When Cu2TlGaS4 (I-4) is calculated with SevenNet-l3i5 (machine-learned potential) (remark: without LO-TO splitting), the highest-frequency Γ mode without LO–TO splitting is 305 cm⁻¹.

We ran GGA-PBE on a sheet of HfNBr (+2% biaxial strain in its plane) and found that its electron affinity χ is 4.23 eV.

We ran LAK on Mn2ZrTiO6 (R3, No. 146) and found that its computed bandgap is 1.30 eV.

When cubic SrTiO3 is calculated with HSE, the computed bandgap is 3.35 eV. In experiments on it, the band gap is 3.1 eV (perovskite, indirect).